1. monoclinic HfO₂, C–Sn complex (C(O)–Sn(Hf)), charge -2, on the O site with 4 Hf at 2.14 to 2.25 Å, atom: Hf with 6 O at 2.08 to 2.27 Å and 1 C at 2.18 Å, 2.2 Å from the defect: PBEsol ΔSCF on r2SCAN geometries (remark: such values missed their lab check, which had only other elements; the frozen core may make Hf's shifts 10 to 20% too large) core-level Hf 4f binding-energy shift (relative to the perfect crystal) -1.25 eV